Calculated properties

| Compound | Space group | Case | Functional | Remark | Result |
|---|---|---|---|---|---|
| ZrPdSe4 | P2/m | +1.2% uniaxial strain along [001] | LDA | - | density of states within about 0.2 eV of the Fermi energy 0.306 states/eV per atom; strain-induced change in total energy 0.439 meV atom⁻¹; axial stress under uniaxial loading (tensile positive) 0.655 GPa |
| PtPdGeSi | Pmn21 | - | MACE-MPA-0 (machine-learned potential) | - | bulk modulus B 143 GPa |
| Bi6Se2Te7 | C2/m, no. 12 | - | PET-OMat-S+D3(BJ) (machine-learned potential) | - | ΔEf -0.25 eV atom⁻¹ |
| Al2B4N3Sb3 | Amm2, no. 38 | - | HSEsol | - | calculated electronic band gap 0.00 eV |
| CuPt-ordered In0.5Ga0.5As | - | under biaxial strain of -1.5% in the (0001) plane | PBE | without LO-TO splitting | top zone-centre optical mode 240 1/cm |
| Mn2SeSO8 | Amm2, no. 38 | under biaxial strain of +1% in the (001) plane | PBE | - | volume per atom 13.3 Å^3/atom |
| Ba2MnFeO6 (barium manganese iron oxide) | P4/mmm, no. 123 | under biaxial strain of +3% in the (001) plane | HSE06 | - | magnetization M 0.70 μ_B/atom |
| YScAlN3 (yttrium scandium aluminum nitride) | Imm2, no. 44 | - | revPBE | doubtful | CBM effective mass 0.30 m₀ |